Calculated properties

| formula | space group | system | theory | computed energy gap [eV] | experiment |
|---|---|---|---|---|---|
| Mo₃ReS₄Se₄ | P3m1, no. 156 | -0.75% biaxial strain in the (0001) plane | PBE+D3(BJ) | 0.00 | - |
| ordered Al₀.₅Ga₀.₅Sb | P3m1, no. 156 | - | PW91 | 0.17 | - |
| Be₂Pb₂As₃P | R3m, no. 160 | - | PW91 | 0.00 | - |
| ordered Mg₀.₅Cd₀.₅S | R-3m, no. 166 | -0.75% biaxial strain in the (0001) plane | PBE0@PBE | 3.00 | - |
| GeSi2 | P3m1 | +1% uniaxial strain along [0001] | GW (G0W0@PBE) | 0.96 | - |
| NiB | P6₃/mmc, no. 194 | - | DFT-PBE | 0.00 | NiB (Cmcm): band gap 0 eV (metallic, no gap) |
| Pb₃SSe₂ | P-3m1, no. 164 | - | DFT-HSE06 | 0.89 | - |
| Mg₅ZnO₆ | Cmmm, no. 65 | at 5 GPa | WC | 2.98 | - |
| BeSe | P42/mnm | - | GW (G0W0@PBE) | 4.05 | BeSe (F-43m): band gap 4.2 eV |
| diamond-cubic Ge | Fd-3m | - | PBE0 | 1.28 | - |
| SrTi₂HfO₆ | Imm2, no. 44 | - | DFT-PBEsol | 0.00 | - |
| YScInN₃ | Cm, no. 8 | - | DFT-PBE | 0.98 | - |